Sc4Sb2AsTe (P2/m); r2SCAN; cell volume per atom: 24.1 Å3/atom
FeRhSe4 (P21/c); r2SCAN; principal EFG component Vzz at the Fe site: -4.53 ×10²¹ V/m²; Fe-site field-gradient asymmetry parameter: 0.63; principal EFG component Vzz at the Rh site: -3.65 ×10²¹ V/m²; Rh-site field-gradient asymmetry parameter: 0.79
cubic K2MnCl6 (Fm-3m, no. 225); r²SCAN+U; maximum sphere-projected spin moment: 3.16 Bohr magnetons
trigonal La3Cu8Zn (P3m1, no. 156); r2SCAN; average La Bader charge: 1.21 e; average Cu Bader charge: -0.44 e; average Zn Bader charge: -0.11 e
orthorhombic In4GeS3 (Pmmn, no. 59); r²SCAN+rVV10; cell volume per atom: 25.4 Å3/atom
tetragonal Na3Cl (P4/mmm, no. 123); r²SCAN+rVV10 (remark: elastically unstable); volumetric mass density: 1.50 g/cm3
Rb2Cu2USe4 (C2/m); r²SCAN+rVV10 shifted to the HSE06 gap; principal refractive index at 589 nm (axis nearly normal to the ab plane): 2.44; refractive index n at 3° from [100] (λ = 589 nm): 3.04; nb(589 nm): 3.21
monoclinic P2Se (Cm, no. 8); r²SCAN+rVV10; C44: 14.2 GPa; C55: 3.6 GPa; C66: 9.3 GPa; C15: -0.1 GPa; C25: -0.8 GPa; C35: -0.8 GPa
monoclinic CoPtCl6 (C2/c, no. 15); HSE06; largest sphere-integrated Co moment magnitude: 2.68 Bohr magnetons
ScZr2Cu (P4mm); r2SCAN; first-neighbor distance r(Sc–Cu): 2.81 Å; first-neighbor distance r(Zr–Cu): 2.85 Å; shortest Zr–Zr distance: 3.16 Å
orthorhombic BaIn3 (Cmcm, no. 63); r2SCAN; ρλ product along the least favorable axis: 34.3 ×10⁻¹⁶ Ω m²
monoclinic Sr2YVO6 (C2/m, no. 12); r2SCAN; B/G: 2.67; speed of sound (longitudinal): 6.69 km/s; transverse sound velocity: 3.34 km/s; average acoustic velocity: 3.75 km/s; characteristic Debye temperature Θ: 472 K; minimum phonon thermal conductivity: 1.3 W/(m K)
Ca3Ti2O7 (Imm2); r2SCAN; K0: 134 GPa
hexagonal Nd2Ni12P7 (P-6, no. 174); r2SCAN; orbital-resolved DOS at EF for Nd 5d (eV⁻¹ per Nd atom): 0.41; orbital-resolved DOS at EF for Ni 3d (eV⁻¹ per Ni atom): 0.51; orbital-resolved DOS at EF for P 3p (eV⁻¹ per P atom): 0.26
cubic VMoF6 (Fm-3m, no. 225); r²SCAN+U; computed band-gap energy: 1.65 eV
tetragonal BaPt4In4 (P42/nmc, no. 137); r2SCAN; average Ba Bader charge: 1.41 e; average Pt Bader charge: -1.05 e; average In Bader charge: 0.70 e
tetragonal Ca4AuBiO (I4mm, no. 107); HSE06; computed band-gap energy: 0.00 eV
monoclinic Sr3Co2O6 (C2/c, no. 15); r²SCAN+U; formation energy: -2.29 eV/atom
Sr7Ru4O19 (C2/m); r2SCAN; B/G: 2.06; speed of sound (longitudinal): 5.59 km/s; transverse sound velocity: 3.04 km/s; average acoustic velocity: 3.39 km/s; characteristic Debye temperature Θ: 431 K; minimum phonon thermal conductivity: 1.2 W/(m K)
orthorhombic Ca4Au3Si (Pmm2, no. 25); r2SCAN; cell volume per atom: 25.0 Å3/atom
monoclinic Er2Fe2Si2C (C2/m, no. 12); r2SCAN; principal EFG component Vzz at the Fe site: -2.75 ×10²¹ V/m²; Fe-site field-gradient asymmetry parameter: 0.60; principal EFG component Vzz at the Si site: 3.68 ×10²¹ V/m²; Si-site field-gradient asymmetry parameter: 0.74; principal EFG component Vzz at the C site: -2.88 ×10²¹ V/m²; C-site field-gradient asymmetry parameter: 0.46
orthorhombic LaAu4Al (Cmmm, no. 65); r2SCAN; first-neighbor distance r(Au–Al): 2.68 Å; first-neighbor distance r(La–Au): 3.16 Å
orthorhombic AgGa (Pnma, no. 62); r2SCAN; orbital-resolved DOS at EF for Ag 4d (eV⁻¹ per Ag atom): 0.045; orbital-resolved DOS at EF for Ga 4s (eV⁻¹ per Ga atom): 0.077; orbital-resolved DOS at EF for Ga 4p (eV⁻¹ per Ga atom): 0.28
spinel CdCr2Se4; r2SCAN; principal EFG component Vzz at the Cd site: 0.00 ×10²¹ V/m²; principal EFG component Vzz at the Cr site: -1.11 ×10²¹ V/m²; Cr-site field-gradient asymmetry parameter: 0.00; Cr quadrupolar coupling magnitude: 4.02 MHz; position of the highest-frequency peak in the chromium NQR spectrum: 2.01 MHz; principal EFG component Vzz at the Se site: 5.60 ×10²¹ V/m²
orthorhombic MnTeO4 (Cmmm, no. 65); HSE06; computed band-gap energy: 0.00 eV
orthorhombic K2AgNbS4 (Fddd, no. 70); r²SCAN+rVV10 shifted to the HSE06 gap; long-wavelength index of refraction: 2.24; ion-clamped dielectric constant: 5.00; index of refraction n for 589 nm light: 2.42; optical anisotropy Δn in the long-wavelength limit: 0.101; birefringence value (Δn) at λ = 589 nm: 0.103; photon energy at which the direct absorption coefficient reaches 1 μm⁻¹: 2.69 eV
MnPdAuIn (F-43m); r2SCAN; unscreened Drude plasma frequency ħω_p: 7.33 eV; lowest plasmon excitation energy: 11.28 eV; Q_LSP (−ε′/ε″) at 633 nm: 2.2; solar absorptance of an opaque sample: 29 %; T_lum (film thickness 10 nm): 60 %; mean interband ε″ (800–2500 nm): 18
triclinic C12H14ClN5O4 (P-1, no. 2); r²SCAN+rVV10; me*: 14.00 mₑ
rhombohedral Mo3S3Br (R-3, no. 148); r2SCAN; lightness in the CIE L*a*b* color space: 69; CIE a*: 2; yellowness (b*): -2; CIELAB chroma: 3
monoclinic MoAs2S (C2/m, no. 12); r2SCAN; unscreened Drude plasma frequency ħω_p: 3.21 eV; minimum Drude plasma frequency over polarization directions: 0.79 eV; lowest plasmon excitation energy: 8.18 eV; interband absorption onset energy: 0.33 eV; solar absorptance of an opaque sample: 55 %; T_lum (film thickness 10 nm): 33 %
Fr3Mn2O8 (R-3m); r²SCAN+U; Mn magnetic moment: 0.49 Bohr magnetons
cubic PdPtCuIn (F-43m, no. 216); r2SCAN; total DOS at the Fermi energy calculated with SOC: 0.39 per eV per atom